| Crystal | Symmetry | Case | Method | Result |
|---|---|---|---|---|
| MoTiN2 | P-6m2 | with the lattice vectors of ZrMoN2 | DFT (PBEsol) | density of states N(E) averaged over approximately EF ± 0.2 eV 0.684 states/eV per atom; mean Fermi velocity ⟨vF⟩ 2.262 10⁵ m/s |
| Sc2GaN3 | P-3m1 | - | DFT (PBE) | density 5.100 g/cm^3; nearest-neighbor distance averaged over all atoms 2.210 Å; cell parameter a 3.161 Å; lattice constant c 7.588 Å; average distance from the Ga site to its 6 nearest neighbors 2.183 Å |